DFT results

FeCo3PtNi3 in P-4m2 was studied in MACE-MPA-0 (machine-learned potential), where its formation energy equals -0.05 eV per atom.

Within PET-OMAD-S (machine-learned potential), rhombohedral BiBPAs in No. 160 is found to have a formation energy of 0.29 eV per atom.

Within PBE+U, tetragonal Sr₈VPt₃O₁₆ (strontium vanadium platinum oxide) in No. 82 is found to have a formation energy of -2.48 eV per atom.

cubic TiPdAgGa intermetallic in No. 216 was studied in DFT (PBE) (remark: doubtful: it includes the strain energy of another functional's geometry), where its formation energy equals -0.29 eV per atom.

Experimentally, MgO (NaCl type, Fm-3m) has a formation enthalpy of -601.7 kJ/mol (298 K). Within r2SCAN meta-GGA, rhombohedral magnesium oxide (MgO) in No. 166 (remark: doubtful: it includes the strain energy of another functional's geometry) is found to have a formation energy of -2.97 eV per atom.

rhombohedral BiRuO₃ (bismuth ruthenium oxide) in No. 161 was studied in PW91 (remark: doubtful: it includes the strain energy of another functional's geometry), where its formation energy equals -0.93 eV per atom.

Pt2CuAl5 in Pm was studied in DFT (PBEsol), where its formation energy equals -0.52 eV per atom.

monoclinic barium gallate (BaGa₂O₄) in No. 9 was studied in DFT (PBEsol), where its formation energy equals -2.27 eV per atom.

Within DFT (PBEsol), spinel CuRh₄FeS₈ is found to have a formation energy of -0.52 eV per atom.

A freestanding sheet of MgCdBr₄ (magnesium cadmium bromide) was studied in r2SCAN meta-GGA, where its formation energy equals -1.49 eV per atom.

hexagonal WMoS₂Se₂ in No. 187 was studied in PBE+D3(BJ), where its formation energy equals -0.77 eV per atom.

orthorhombic CsNiVF₆ (cesium nickel vanadium fluoride) in No. 74 was studied in PBE+U, where its formation energy equals -2.96 eV per atom.